DFT results

[ωB97M-V/SMD//B3LYP-D4 with no outer waters] reaction of [Hf(OH)4(H2O)2] with C2H4O3 in water to give [Hf(C2H2O3)(OH)2(H2O)3] and H2O, ligand, in any protonation state: glycolate (remark: not checked against measurements, and ωB97M-V/SMD's mean absolute error on binding constants is 8.1 log units): log10(Keq) at T = 25 °C = 5.7, standard reaction Gibbs energy at 25 °C = -32.6 kJ/mol
[unimolecular rate theory on PBE0-D3(BJ)] gaseous BH2N(C(CH3)(NCH3))(CH3), 10 Pa in a N2 background of 100 Pa (remark: the same calculation in ωB97M-V missed its lab check on main-group rates; faster routes may be missing): log10 of the upper limit to the total single-step unimolecular decomposition rate in s⁻¹ at 100 °C = -23.1, log10 of the upper limit to the total single-step unimolecular decomposition rate in s⁻¹ at 200 °C = -14.4, log10 of the upper limit to the total single-step unimolecular decomposition rate in s⁻¹ at 300 °C = -8.8, log10 of the upper limit to the total single-step unimolecular decomposition rate in s⁻¹ at 400 °C = -4.8, lower bound on the temperature at which the total one-step unimolecular decomposition rate reaches 0.01 s⁻¹ = 495 °C
[r2SCAN+rVV10] one Bi atom on a free-standing pristine ZrS2 monolayer with the octahedral 1T structure (remark: this method missed its lab check; may not be converged): binding strength at the deepest site, measured from the isolated atom (positive if bound) = 0.45 eV, ΔETS for atom permeation, referenced to the gas-phase atom = 3.11 eV, formation energy at the most stable site, referenced to bulk Bi = 2.10 eV, saddle-point energy for Bi permeation through the sheet, relative to bulk Bi = 5.65 eV
[HSE06 on r2SCAN geometries] non-crystalline InGaZnO4, Ga atom (bonded to 4 O; 3.72 Å from the defect) at an O vacancy holding one H (charge +1; as H on metal; the missing O was bonded to 1 Ga and 2 Zn; nearest metals Zn at 1.8 Å, Zn at 2.6 Å, Ga at 3.5 Å, Zn at 3.6 Å and Zn at 3.6 Å) (remark: such values missed their lab check; a learned potential made the glass; includes a lasting rearrangement of the glass; the sign means little, as η is near 1): ⁷¹Ga quadrupolar coupling constant C_Q = -6.6 MHz
[RPBE//rev-vdW-DF2] CH2OH* → CH2* + OH* on the Sc/Si-terminated ScSi(010) surface (lattice parameters c < a < b): energy barrier for the surface reaction from the adsorbed initial state = 0.63 eV
[HSE06 on r2SCAN+rVV10 geometries] B_Al at the 180° (21-30) domain wall in wurtzite AlN, stepped IDB* (a kink each 2½ cells), propagating through movement of those kinks, net defect charge 0, one defect in each 123 Å² of wall (remark: not checked against measurements): defect binding energy at the domain wall, where positive values favour binding = 0.223 eV, energy difference between the two domains (absolute value) = 0.000 eV
[r2SCAN+rVV10] one Ir atom adsorbed on 2% biaxially tensile-strained free-standing pristine monolayer h-BN, at the site where it adsorbs (remark: this method missed its lab check): distance from the sheet's mid-plane = 1.90 angstrom
[r2SCAN-D4//ωB97X-D3(BJ)] the gas-phase dissociative electron attachment e⁻ + BH(OEt) → B(OEt)⁻ (as loosely held pieces) + H (remark: not checked against measurements): thermochemical onset at 0 K = 1.58 eV
[ωB97X-D3(BJ)] gaseous SrI2⁻, doublet, anion of: strontium diiodide: ω_1 (harmonic, 3 modes in ascending order) = 33 cm⁻¹, ω_2 (harmonic, 3 modes in ascending order) = 137 cm⁻¹, ω_3 (harmonic, 3 modes in ascending order) = 180 cm⁻¹
[r2SCAN+rVV10] NEt3 adsorbed on bare α-MoO3(010), non-dissociative adsorption, θ = 0.77 nm⁻² (remark: the gap nearly closes, so it's sensitive to the cell and method): adsorption energy E_ads (negative = exothermic) = -0.79 eV
[PBEsol] Pca21 Sr:ZrO2 (6.25% Sr on the cation sublattice, 3.12% compensating V_O on the O sublattice, dopants filling adjacent (001) cation planes in sequence), zero external stress, Zr30Sr2O62 periodic cell, one domain, index 1 for the long axis and 3 for the polar axis, pointing along P relative to fluorite (remark: not checked against measurements): stiffness coefficient C44 = 69 GPa, stiffness coefficient C55 = 63 GPa, stiffness coefficient C66 = 92 GPa
[HSE06] wurtzite AlN (P63mc), interstitial H next to interstitial H, charge -1, spin 1/2, about C3v symmetry, nucleus: Al with 4 N at 1.87 to 1.90 Å, 3.67 Å from the atom with the most spin, mean of 3 alike (remark: this charge is never the stable one): ²⁷Al CQ = -1.31 MHz, η_EFG = 0.07, N↑ − N↓ in the atom's Voronoi cell = 0.003 electrons, d contribution to the site's PAW-sphere spin magnetisation = 0.001 electrons
[HSE06 ΔSCF] GaN/SiO2 heterostructure formed on the polar surfaces of GaN, Ga atom (bonded to 3 N at 1.87 to 1.88 Å; 2.4 Å from the defect's centre; 5.7 Å into the GaN from the interface at the Ga face (0001) of GaN) (the lower in binding energy of 2 such) at an N vacancy (charge +3; 5.9 Å into the GaN from the interface at the N face (000-1) of GaN) in a stack (remark: atoms' shifts narrowly missed their lab check; one small model of the interface; not converged with the cell's size): shift in the gallium 2p core-electron binding energy from its mean inside the pristine GaN = 1.87 eV
[optB88-vdW//r2SCAN+rVV10] bare TiN(100) surface, C6H6 adsorbed, slab cell with a surface area of 1.16 nm² (remark: not checked against measurements): energy change on adsorption of the intact molecule (negative if bound) = -0.77 eV
[r²SCAN] Si (elemental silicon) (Fd-3m), ordered alloy formed by replacing 1 out of every 16 Si atoms with Sb, cell formula Si15Sb, SG F-43m, charge 0, shear plane (111), shear direction [11-2], other σij = 0: E_strain at shear strain γ = 21% = 86.0 meV atom⁻¹, E_strain at shear strain γ = 24.5% = 117.2 meV atom⁻¹, E_strain at shear strain γ = 28% = 151.7 meV atom⁻¹, E_strain at shear strain γ = 31.5% = 188.4 meV atom⁻¹, E_strain at shear strain γ = 35% = 226.1 meV atom⁻¹, E_strain at shear strain γ = 38.5% = 263.9 meV atom⁻¹
[optB88-vdW//rev-vdW-DF2] Si-terminated ZrSi2(021) surface with an adsorbed SiCl layer (lattice constants c < a < b), lateral cell area: 0.92 nm² (remark: not checked against measurements; lies above a mixture of thinner and denser layers in rev-vdW-DF2): mean formation energy per adsorbate at 4.4 per nm², referenced to SiH4(g), HCl(g) and H2(g) = -1.26 eV
[PBEsol] HfIrSn (P-62m), r2SCAN structure: ballistic conductance per unit area across the (0001) plane = 0.385 ×10¹⁵ S/m², ballistic conductance per unit area across the (10-10) plane = 0.0516 ×10¹⁵ S/m², ballistic conductance per unit area across the (11-20) plane = 0.0516 ×10¹⁵ S/m², ballistic conductance per unit area across the (10-11) plane = 0.333 ×10¹⁵ S/m²
[rev-vdW-DF2] reaction AlCpCl2* → AlCpCl* + Cl* on Al-terminated θ-CuAl2(001) (remark: this method missed its lab check; the saddle has no imaginary mode on a rigid slab): energy barrier for the surface reaction from the adsorbed initial state = 0.40 eV, apparent activation energy relative to the gas-phase reactant = -1.35 eV
[r2SCAN+rVV10] p-OSG (SiCOH) with 2 CH3 per 3 Si (cell composition Si27C18O45H54), reaction Si-CH3 + NH3 → Si-NH2 + CH4 of one molecule with one Si-CH3 bond, at one 1.84 Å bond picked for a low transition state and for a low product, with the attacked Si bonded to 3 O and 1 C, and the leaving C to 3 H and 1 Si at angles of 111°, 111° and 111° to the bond (remark: this method missed its lab check on reaction energies; the glass is a bond-switching model): energy change on reaction (starting from the free gas and the empty glass, by-product lost to the gas phase, negative if energetically favoured) = -0.78 eV
[r²SCAN] boron- and lutetium-codoped wurtzite AlN, with 16.7% and 16.7% of cation sites occupied, respectively, cell and ions relaxed to zero stress, single Al32B8Lu8N48 SQS cell: static relative permittivity εr normal to c at constant strain = 10.14, static relative permittivity εr along c at constant strain = 13.24
[r²SCAN] a-InGaZnO (In:Ga:Zn = 1:1:4) with one O atom replaced by F, oxygen position formerly bound to four zinc atoms at 1.99, 2.03, 2.04 and 2.09 Å, Fermi level at the bottom of the conduction band, relative to half a molecule each of F2 and O2 (remark: a learned potential made the glass; not checked against measurements; one site in one model; in a larger cell the conduction band may take its electrons): E_form, charge state -1 = 0.70 eV
[rev-vdW-DF2//r2SCAN+rVV10] bare Ru(0001), reaction [C4H9S]* + Ru(chd)(CO)3 → [C4H9S]Ru(chd)(CO)2* + CO (Ru(chd)(CO)3 = tricarbonyl(1,3-cyclohexadiene)ruthenium) at a full inhibitor layer of butanethiol (bound by BuSH → C4H9S* + ½ H2; 5.7 per nm²), 1.57 nm² cell (remark: not checked against measurements; from a constrained structure, not a true saddle): energy of the transition state with respect to the separated reactants = 6.35 eV, activation barrier from the adsorbed state = 6.74 eV
[rev-vdW-DF2] N2H4 on Cp-precovered Mo(110) (1.7 Cp/nm²), lateral cell area: 1.75 nm²: net atoms-in-molecules (AIM) charge of the adsorbate = -0.03 e, adsorption-induced work function change = -0.46 eV, highest adsorbate normal-mode frequency (harmonic approximation) = 3319 cm⁻¹
[LDA] titanium-doped ZrO2, monoclinic P21/c polymorph, 6.25% cation-site doping, εxx = εyy = 0% referred to the polar phase's (111) plane, this phase's own lowest-energy orientation, one SQS realization, Zr30Ti2O64 (remark: not checked against measurements; the monoclinic phase is strongly distorted): one third of the trace of the static dielectric tensor at fixed strain = 26.2, εzz(0) at fixed strain, z along the film normal, long axis ≈55° and twofold axis ≈55° from z, z within its acute angle = 23.2, ⟨ε∞⟩ = 5.39, lowest principal low-frequency permittivity at constant strain, electronic plus ionic = 18.1, median principal value of the static relative permittivity tensor, constant strain = 25.2, largest principal static relative permittivity ε^S = 35.2
[ωB97M-V//ωB97X-D3(BJ)] gas-phase dissociative electron attachment e⁻ + ZnCl2(OMe2) → ZnCl(OMe2)⁻ (as loosely held pieces) + Cl (remark: not checked against measurements): thermochemical onset at 0 K = 2.72 eV
[RPBE//r2SCAN+rVV10] clean Si(001)-2×1 with a single Ga atom immediately beneath the site, reaction PH3(g) → PH2* + H* (dissociative adsorption) at the two atoms of one dimer (bare Si and bare Si), lateral cell area of 2.36 nm² (remark: not checked against measurements): E(product) − E(separated reactants) = -1.71 eV
[rev-vdW-DF2//r2SCAN+rVV10] clean InAs(111)B-2×2, reaction H2S(g) → SH* + H* (dissociative adsorption) at two atoms of one trimer (bare As and bare As), 1.92 nm² cell (remark: r2SCAN+rVV10 missed its lab check on barriers; other bonds change too): activation energy for the back reaction = 0.19 eV
[r2SCAN ΔSCF] amorphous oxide with a metal composition of In:Ga:Zn = 2:1:1, Ga atom (with a share of the trapped electrons; neighbours O at 1.85, 1.94 and 2.01 Å; nearest metal Ga at 2.64 Å; 1.59 Å from the defect) at an O vacancy (charge 0; the missing O was bonded to 1 In and 2 Ga; nearest metals Ga at 1.6 Å, Ga at 1.6 Å, In at 2.1 Å, Zn at 3.2 Å and In at 3.2 Å) (remark: not checked against measurements; a learned potential made the glass): Ga 2p XPS binding energy shift vs. the mean over Ga atoms in the defect-free film = -0.22 eV
[RPBE//r2SCAN+rVV10] hydroxylated monoclinic ZrO2(-111), with 4.5 bridging OH per nm², after replacing 1.5 OH per nm² by Br, reaction OH(surface) + HBr(g) → Br(surface) + H2O(g), 1.33 nm² cell (remark: not checked against measurements): mean reaction energy between zero coverage and this coverage = -0.58 eV, mean energy of reaction for raising the coverage from 0.8 per nm² to this value = -0.55 eV
[LC-ωPBE-D3(BJ)/SMD//B3LYP-D4] oxidation of the Si–Si bond in the silicon cluster model Si(OH)3-SiH3 by ClO⁻ in aqueous solution, 3 additional explicit water molecules, 1 M etchant, single-step oxidation (remark: this method missed its lab check): maximum Gibbs energy rise from the reactants or any minimum to a later transition state at 25 °C = 43.5 kJ/mol, log10 of the Eyring rate constant per bond (s⁻¹) at 25 °C and 1 M etchant = 5.2
[HSE06] B-tantalum(V) oxide, Mn-for-Ta substitution (Mn_Ta): nearest-neighbour distance dNN of Mn (neighbour: O), charge +2 = 1.77 angstrom, Mn off-site displacement, q = +2 = 0.29 angstrom, nearest-neighbour distance dNN of Mn (neighbour: O), charge +1 = 1.78 angstrom, Mn off-site displacement, q = +1 = 0.26 angstrom, nearest-neighbour distance dNN of Mn (neighbour: O), charge 0 = 1.82 angstrom, Mn off-site displacement, q = 0 = 0.20 angstrom
[PBEsol on r2SCAN geometries] cubic SiC (carborundum) (F-43m), 1/2[1-10](111) slip, shuffle-set slip, εzz = +3% (z along the slip-plane normal), with the work term for the corresponding constant stress (remark: not checked against measurements): unstable SFE with out-of-plane relaxation only = 3539 mJ/m²